Within HSE, the (100) surface of In3AlSb4 (C2/m) (21.0 Å film) is found to have a D(E) averaged from about 0.2 eV below to about 0.2 eV above EF of 0.397 states/eV per atom.